Computed values

When an O atom (neighbours Ga at 1.84 Å (which has 3 O), Zn at 1.88 Å (3 O), Zn at 1.97 Å (4 O); 2.92 Å from the defect) at an O vacancy holding one H (charge 0; as H on metal; the missing O was bonded to 3 Ga; nearest metals Ga at 2.2 Å, Ga at 2.3 Å, Ga at 2.4 Å, Ga at 2.7 Å and Zn at 3.0 Å) in amorphous Ga-Zn oxide (Ga:Zn = 2:1) is calculated with LAK on r2SCAN geometries (remark: not checked against measurements; a learned potential made the glass; this form is never the stable one in HSE06), the ¹⁷O a_iso is -66.0 MHz, the principal value of A(¹⁷O) with the smallest magnitude is -50.4 MHz, the intermediate-magnitude ¹⁷O A-tensor principal component is -50.7 MHz and the principal value of A(¹⁷O) with the largest magnitude is -96.9 MHz.
When an O atom (neighbours Ga at 1.83 Å (which has 4 O), Zn at 1.96 Å (4 O), In at 2.18 Å (3 O); 3.1 Å from the defect) at an O vacancy holding one H (charge 0; as H on metal; the missing O was bonded to 2 In and 1 Zn; nearest metals In at 2.1 Å, Zn at 2.5 Å, In at 2.5 Å, Zn at 2.6 Å and Zn at 3.7 Å) in low-density a-InGaZnO4 model with ρ = 4.75 g·cm⁻³ is calculated with LAK on r2SCAN geometries (remark: not checked against measurements; a learned potential made the glass; this form is never the stable one in HSE06), the ¹⁷O a_iso is -78.0 MHz, the principal value of A(¹⁷O) with the smallest magnitude is -66.0 MHz, the intermediate-magnitude ¹⁷O A-tensor principal component is -67.0 MHz and the principal value of A(¹⁷O) with the largest magnitude is -100 MHz.
When an O atom (neighbours Zn at 1.95 Å (which has 4 O), Zn at 1.95 Å (4 O), Zn at 1.98 Å (3 O), Zn at 2.03 Å (4 O); 2.63 Å from the defect) at an O vacancy (charge +1; the missing O was bonded to 4 Zn; nearest metals Zn at 1.8 Å, Zn at 2.1 Å, Zn at 3.1 Å, Zn at 3.2 Å and In at 3.4 Å) in a-In–Ga–Zn–O with cation ratio In:Ga:Zn = 1:1:4 is calculated with HSE06 on r2SCAN geometries (remark: not checked against measurements; a learned potential made the glass; it may ionize in a larger cell; this form is never the stable one in HSE06), the ¹⁷O a_iso is -79.6 MHz, the principal value of A(¹⁷O) with the smallest magnitude is -69.4 MHz, the intermediate-magnitude ¹⁷O A-tensor principal component is -69.7 MHz and the principal value of A(¹⁷O) with the largest magnitude is -99.9 MHz.
When an O atom (neighbours Ga at 1.87 Å (which has 4 O), Ga at 1.92 Å (4 O), In at 2.13 Å (4 O); 4.08 Å from the defect) at an O vacancy holding one H (charge 0; as H on metal; the missing O was bonded to 4 In; nearest metals In at 2.0 Å, In at 2.3 Å, In at 2.4 Å, Ga at 3.4 Å and Ga at 3.6 Å) in amorphous In-Ga oxide (In:Ga = 1:2) is calculated with LAK on r2SCAN geometries (remark: not checked against measurements; a learned potential made the glass; it may ionize in a larger cell; this form is never the stable one in HSE06), the ¹⁷O a_iso is -142 MHz, the principal value of A(¹⁷O) with the smallest magnitude is -137 MHz, the intermediate-magnitude ¹⁷O A-tensor principal component is -137 MHz and the principal value of A(¹⁷O) with the largest magnitude is -152 MHz.
When an O atom (neighbours Ga at 1.85 Å (which has 4 O), Ga at 1.85 Å (4 O), Ga at 1.92 Å (3 O); 3.68 Å from the defect) at an O vacancy holding one H (charge 0; as H on metal; the missing O was bonded to 3 Ga; nearest metals Ga at 1.8 Å, Ga at 2.3 Å, Ga at 2.8 Å, Ga at 3.1 Å and Ga at 3.6 Å) in amorphous Ga2O3 is calculated with DFT (r2SCAN) (remark: not checked against measurements; a learned potential made the glass; this form is never the stable one in HSE06), the ¹⁷O a_iso is -174 MHz, the principal value of A(¹⁷O) with the smallest magnitude is -164 MHz, the intermediate-magnitude ¹⁷O A-tensor principal component is -164 MHz and the principal value of A(¹⁷O) with the largest magnitude is -195 MHz.
When an O atom (neighbours Ga at 1.83 Å (which has 4 O), Zn at 1.97 Å (4 O), In at 2.10 Å (4 O); 3.11 Å from the defect) at an O vacancy holding one H (charge 0; as H on metal; the missing O was bonded to 1 In and 2 Ga; nearest metals Ga at 1.8 Å, Ga at 2.0 Å, In at 2.4 Å, Zn at 3.3 Å and In at 3.6 Å) in a-In–Ga–Zn–O with cation ratio In:Ga:Zn = 1:3:2 is calculated with LAK on r2SCAN geometries (remark: not checked against measurements; a learned potential made the glass; this form is never the stable one in HSE06), the ¹⁷O a_iso is -70.8 MHz, the principal value of A(¹⁷O) with the smallest magnitude is -59.0 MHz, the intermediate-magnitude ¹⁷O A-tensor principal component is -59.2 MHz and the principal value of A(¹⁷O) with the largest magnitude is -94.2 MHz.
We ran LAK on r2SCAN geometries on an O atom (neighbours Ga at 1.83 Å (which has 4 O), In at 2.03 Å (4 O), In at 2.14 Å (6 O); 4.2 Å from the defect) at an O vacancy holding one H (charge 0; as H on metal; the missing O was bonded to 1 In and 2 Zn; nearest metals Zn at 1.7 Å, Zn at 2.0 Å, In at 2.3 Å, Zn at 3.0 Å and Zn at 3.1 Å) in a-In–Ga–Zn–O with cation ratio In:Ga:Zn = 1:1:2 (remark: not checked against measurements; a learned potential made the glass; this form is never the stable one in HSE06) and found that its ¹⁷O a_iso is -39.0 MHz, its principal value of A(¹⁷O) with the smallest magnitude is -28.0 MHz, its intermediate-magnitude ¹⁷O A-tensor principal component is -28.4 MHz and its principal value of A(¹⁷O) with the largest magnitude is -60.6 MHz.
When an O atom (neighbours Ga at 1.92 Å (which has 4 O), Zn at 1.98 Å (4 O), In at 2.13 Å (5 O), Ga at 2.17 Å (5 O); 2.05 Å from the defect) at an O vacancy with one H 3.4 Å away (charge 0; as H on metal; the missing O was bonded to 2 In and 2 Ga; the metals nearest to the vacant site are In at 2.2 Å, In at 2.3 Å, Zn at 2.4 Å, In at 2.7 Å and Ga at 3.2 Å) in a-In–Ga–Zn–O with cation ratio In:Ga:Zn = 2:3:1 is calculated with HSE06 on r2SCAN geometries (remark: not checked against measurements; a learned potential made the glass; this form is never the stable one in HSE06), the ¹⁷O a_iso is -49.9 MHz, the principal value of A(¹⁷O) with the smallest magnitude is -43.7 MHz, the intermediate-magnitude ¹⁷O A-tensor principal component is -44.3 MHz and the principal value of A(¹⁷O) with the largest magnitude is -61.7 MHz.